According to transition-state theory on r2SCAN+rVV10, bis(tert-butylimido)bis(dimethylamido)molybdenum adsorbed on a full inhibitor layer of 3-hexyne (bound by hexyne → C6H9* + ½ H2; 3.4 per nm²), less one molecule per cell, on clean (110) surface of tungsten (simulation cell cross-section 1.48 nm²) (remark: not checked against measurements; with estimated vibrations) has an Arrhenius activation energy of molecular desorption at 250 °C of 0.83 eV, a log10(ν_des / s⁻¹) for desorption of the intact molecule at 250 °C of 19.7, a log10 of the molecular desorption rate constant in s⁻¹ at 150 °C of 9.9, a log10 of the molecular desorption rate constant in s⁻¹ at 250 °C of 11.8 and a log10 of the molecular desorption rate constant in s⁻¹ at 350 °C of 13.0. At the RPBE level, P at the (213̄1) TB in hcp Ru (solute coverage of one atom per 0.93 nm²) (remark: only its sign in r2SCAN was checked against measurements) shows a Rice-Wang change in work of separation per solute atom, solute at its most stable site on either fracture surface (negative if embrittling) of -1.14 eV.